Calculated properties

At the PET-OMat-S (machine-learned potential) level, ZrVC2 in R-3m shows a V/N of 10.9 Å3/atom.